DFT (PBEsol) gives Mg3Hf2ZrIr3In3 (Imm2) a VRH shear modulus G of 52.27 GPa, an isotropic Young's modulus in the Voigt–Reuss–Hill (VRH) scheme of 139.9 GPa, a largest normal-mode wavenumber at the simulation cell's Brillouin-zone center of 308.7 cm^-1, a ΔH_mix relative to MgZrIrIn (F-43m) and MgHfIrIn (F-43m) of -0.546 meV/atom, a Poisson's ratio (Voigt–Reuss–Hill average) of 0.339 and a polycrystalline longitudinal elastic wave velocity v_l of 4.335 km s⁻¹.

optPBE-vdW gives cubic ZrSi (#221) a DOS near E_F (about ±0.2 eV) of 1.479 states/eV per atom, an average Fermi velocity of 3.103 10⁵ m/s and a ΔE (vs. Cmcm phase) of 573.7 meV/atom.

DFT (PBEsol) predicts that rhombohedral InGaZnO4 (#160) (under uniaxial strain of -2% in the [0001] direction) has a calculated direct gap E_g,dir of 1.237 eV. Experimentally, unstrained InGaZnO4 (R-3m) has a band gap of 3.5 eV (single crystal).

PBEsol+DMFT predicts that triclinic TiTeSe2S2 (#2) has a maximum long-time d-shell magnetic moment in the paramagnetic phase of 0.083 μ_B, a max. d-shell μ_inst of 1.464 μ_B and a ratio of the quasiparticle effective mass to the band mass of 1.130.